mBEEF gives cubic Sn₄Te₃Se (Pm3̄m, No. 221) (remark: doubtful: the cell and its end members may not have kept one structure) an energy of mixing from SnTe and SnSe in the Fm-3m structure of 21.80 meV/atom.

DFT (PBEsol) predicts that tetragonal Sn₂TeSe (P4/mmm, No. 123) (remark: doubtful: the cell and its end members may not have kept one structure) has an energy of mixing from SnTe and SnSe in the Fm-3m structure of 32.37 meV/atom.

SevenNet-l3i5 (machine-learned potential) predicts that cubic Sn₄TeSe₃ (Pm3̄m, No. 221) (remark: doubtful: the cell and its end members may not have kept one structure) has an energy of mixing from SnTe and SnSe in the Fm-3m structure of 19.24 meV/atom.